Simulation summary

Pt(111)/SrAg₅(0001) interface, fit 3
functional: r2SCAN+rVV10
work of separation: 3.16 J/m²
shortest distance across: 2.63 Å
contact potential: 2.21 eV